When FeCo2P6 (space group #14) is calculated with r2SCAN, the crystal density is 5.18 g/cm^3, the energy relative to competing phases is 9 meV/atom and the cohesive energy of the solid is 4.32 eV/atom.
When Na6Si2O7 (space group #1) is calculated with r2SCAN, the crystal density is 2.67 g/cm^3 and the cohesive energy of the solid is 4.73 eV/atom.
We ran r2SCAN+U on MgMnO3 (space group R3c) and found that its crystal density is 4.47 g/cm^3 and its energy relative to competing phases is 62 meV/atom.
When C15 Laves phase BaPt2 is calculated with PBE, the crystal density is 13.49 g/cm^3, the energy relative to competing phases is -117 meV/atom, the cohesive energy of the solid is 5.09 eV/atom and the density of states at the Fermi level is 0.56 per eV per atom.
When Sc4C3 (space group #220) is calculated with r2SCAN, the crystal density is 3.84 g/cm^3 and the cohesive energy of the solid is 6.21 eV/atom.
When LiGaGe (space group #186) is calculated with r2SCAN, the crystal density is 4.85 g/cm^3, the energy relative to competing phases is 9 meV/atom and the cohesive energy of the solid is 3.08 eV/atom. As measured, it has a density of 4.84 g/cm³ (hexagonal, from lattice constants).
When Be2MnO4 (space group #12) is calculated with r2SCAN+U, the crystal density is 3.90 g/cm^3.
When cotunnite PbCl2 (space group Pnma) is calculated with PBE, the crystal density is 5.46 g/cm^3 and the cohesive energy of the solid is 3.13 eV/atom. Experimentally, PbCl2 (Pnma) has a density of 5.98 g/cm³ (cotunnite) and a cohesive energy of 191 kcal/mol (298 K).
We ran r2SCAN+rVV10 on EuCO3 (space group #160) and found that its crystal density is 5.72 g/cm^3, its energy relative to competing phases is 26 meV/atom and its cohesive energy of the solid is 6.15 eV/atom.
We ran r2SCAN+U on NaCo2F6 (space group #1) and found that its crystal density is 3.75 g/cm^3 and its energy relative to competing phases is 39 meV/atom.
We ran r2SCAN on Na3Hg (space group #194) and found that its crystal density is 3.98 g/cm^3, its energy relative to competing phases is 11 meV/atom, its cohesive energy of the solid is 1.06 eV/atom and its density of states at the Fermi level is 0.35 per eV per atom. Measurements on it find a density of 3.56 g/cm³ (α, Na3As type, 307 K, X-ray density from lattice parameters).
We ran r2SCAN on SrZn2 (space group #189) and found that its crystal density is 5.04 g/cm^3, its energy relative to competing phases is 109 meV/atom, its cohesive energy of the solid is 1.72 eV/atom and its density of states at the Fermi level is 0.65 per eV per atom.